DFT results

1. Ga5InN6 in P3m1, #156, oxygen-on-nitrogen substitution (site 1 of 6), 1 in 18: DFT (PBE) substitution energy -1.2 eV
2. Ga2AlN3 in Immm, Zr substituting for Ga, 1 in 10: MACE-MPA-0 (machine-learned potential) substitution energy -2.2 eV
3. AlB2 in P6/mmm, #191, lead-on-aluminum substitution, 1 in 18: DFT (PBEsol) substitution energy 5.0 eV
4. Mo2WC3 in P-6m2, #187, vanadium-on-tungsten substitution, 1 in 4: MACE-MPA-0 (machine-learned potential) substitution energy -0.3 eV
5. ordered Hf0.5Zr0.5SeTe in P2/m, #10, sulfur-on-tellurium substitution, 1 in 8: rVV10 substitution energy -1.3 eV
6. SnAlZr6 in Pm-3, #200, germanium-on-aluminum substitution, 1 in 4: DFT (PBEsol) substitution energy -0.6 eV
7. antifluorite Li2Se in Fm-3m, As substituting for Se, 1 in 16: DFT (PBE) substitution energy 3.0 eV
8. TaSSe in P3m1, #156, iodine-on-selenium substitution (site 4 of 4), 1 in 12: PET-OMAD-S (machine-learned potential) (remark: doubtful: it includes the strain energy of another functional's geometry) substitution energy 0.3 eV